Crystal & Space group & System & Theory & Remark & Result \\
\hline
monoclinic hafnium oxide & P2$_{1}$/c & Si in an interstitial position & DD-RSH-CAM & a lower state may be missing; this method missed its lab check & lowest stable charge -2 e \\
the reaction MoF6* → MoF5* + F* on Si-terminated tetragonal MoSi2(112) precovered with 4.8 I per nm² & - & 1.24 nm² cell & optB88-vdW//rev-vdW-DF2 & the same calculation in rev-vdW-DF2 missed its lab check on clean surfaces' barriers; the surface itself rearranges; the layer rearranges into a higher form than its reference, and a lower one may exist; any barrier to entering the layer is left out & energy of the transition state relative to the gas-phase reactant -0.98 eV \\
wurtzite ZnO:Hf with 2.08% cation-site substitution and 2.08% of cation sites vacant for charge compensation & - & no applied stress, one quasirandom Zn$_{46}$HfO$_{48}$ supercell, lowest-energy route found for polarity inversion of 48 f.u., path unconstrained & DFT-PBEsol & not checked against measurements & switching barrier 50.2 meV per formula unit \\
β-ZrF$_{4}$(100) slab & - & ligand transfer F* + In(CH3)3 → CH3* + InF(CH3)2, which hands CH3 to a top Zr atom (originally bonded to 6 F), in-plane supercell area: 1.54 nm2 & rev-vdW-DF2//r2SCAN+rVV10 & not checked against measurements & energy of the most strongly bound state found (relative to the separated reactants) -1.10 eV; reaction energy (from the most strongly bound state found to the separated products) 2.16 eV \\